| Crystal | Space group | System | Functional | Remark | Result | experimental value |
|---|---|---|---|---|---|---|
| Nb<sub>2</sub>RhAu<sub>2</sub> (010) | #71 | 8.0 Å slab | r2SCAN | - | electron work function 4.53 eV | - |
| Nb<sub>3</sub>Ru | #225 | neutral point defect C<sub>i</sub>, 32-atom supercell | r2SCAN | - | density of states within about 0.4 eV of the Fermi energy 0.578 states/eV per atom | - |
| kesterite-type CZGS | - | molybdenum incorporated on the zinc sublattice (Mo(Zn)), 1 in 4 | r2SCAN | - | a 5.307 Å; cell length c 10.60 Å; mean dopant–neighbour distance over the 4 closest atoms 2.302 Å; volumetric strain based on volume per atom 0.653 % | - |
| GeSi8C | R3m | (11-20) surface, 5.6 Å film | PBEsol | - | mean nearest-neighbour distance 2.219 Å; height difference between the highest and lowest nuclei in the film 4.589 Å; smallest interatomic separation 1.607 Å | - |
| YNi<sub>11</sub>Si | #12 | neutral point defect N<sub>i</sub>, 26-atom supercell | HSEsol | - | density of states within about 0.4 eV of the Fermi energy 0.293 states/eV per atom; spin polarisation of the electronic states near the Fermi level -16.63 %; total spin moment per cell 14.36 μB; highest spin moment of any atom 1.002 μB | - |
| TaNbMnB<sub>4</sub> | #44 | - | PBEsol+DMFT | - | largest long-lived d-shell local moment in the paramagnetic state 1.863 μB; maximum instantaneous local moment of a d shell 2.505 μB | - |
| Nb<sub>6</sub>CN<sub>2</sub> | #149 | point defect F<sub>N</sub> (site 2 of 2), 1/6 substitution | r2SCAN | - | density of states within about 0.4 eV of the Fermi energy 0.381 states/eV per atom | - |
| Pt<sub>2</sub>CuAl | #123 | point defect Hg<sub>Al</sub>, 1/8 substitution | r2SCAN | - | substitutional energy 2.68 eV | - |
| Ru<sub>3</sub>Co<sub>3</sub>Ge<sub>2</sub>Si<sub>4</sub> | #38 | neutral point defect Va<sub>Ru</sub> (next to 2 Co, 4 Ge, 4 Ru and 4 Si), 36-atom supercell, referenced to the pure elements | PBEsol | - | defect formation enthalpy ΔH<sub>f</sub> 0.86 eV | - |
| Sc<sub>7</sub>Rh<sub>2</sub>Se<sub>2</sub> (010) | #44 | 7.0 Å slab | r2SCAN | - | mean nearest-neighbour distance 2.603 Å; height difference between the highest and lowest nuclei in the film 5.445 Å; smallest interatomic separation 2.495 Å | - |
| SnP<sub>2</sub>O<sub>6</sub>F<sub>2</sub> | #147 | isolated sheet, N = 2 layers | HSE06+D3 | - | mean nearest-neighbour distance 1.559 Å; vertical distance between the top and bottom atoms 13.03 Å; avg. interlayer spacing 6.781 Å | - |
| Ti4AlN3 | P63/mmc | Ca substituting for Ti (3-fold site), 3.12% Ca | MS1 | doubtful | total spin moment per cell 0.402 μB; highest spin moment of any atom 0.030 μB | - |
| Sb<sub>5</sub>Se<sub>8</sub> (001) | #216 | 11.7 Å slab | HSE06 | doubtful: it includes the strain energy of another functional's geometry | surface energy per unit area 0.08 J/m² | - |
| V<sub>5</sub>GaAl<sub>2</sub> (100) | #139 | 9.1 Å slab | HSE06 | - | calculated band gap E<sub>g</sub> 0.00 eV | - |
| 4H-SiC | P63mc | Au substituting for Si (site 2 of 2), 1 in 16 | GFN1-xTB (tight binding) | - | calculated widest gap in the density of states around E<sub>F</sub> 1.625 eV; calculated electronic gap between occupied and empty levels 0.000 eV | undoped SiC (4H, P63mc): band gap 3.23 eV (approximate) |
| MgNi<sub>2</sub>O<sub>4</sub> | #12 | - | HISS | - | highest spin moment of any atom 0.914 μB | - |